Simulation summary

r2SCAN+rVV10//rev-vdW-DF2 gives Al(CH3)2Cl adsorbed on Al-terminated γ-TiAl(110) precovered with 8.8 Cl per nm² (1.37 nm² cell) (remark: the same calculation in rev-vdW-DF2 missed its lab check on clean surfaces; the surface itself rearranges; the layer rearranges into a lower form than its reference; an adsorbed state may be short-lived; the search may have missed a lower arrangement of the layer; may include a further rebuilding of the surface; the layer is metastable; the slab's lower magnetic state isn't used; it binds differently on the clean surface) an E_ads − E_ads(clean surface), positive if weaker of 1.10 eV.
r²SCAN gives 4:2:3 amorphous In-Ga-Zn oxide (In:Ga:Zn atomic ratio) (remark: a learned potential made the glass; sensitive to soft modes) an ionic part of the static dielectric constant of 9.4.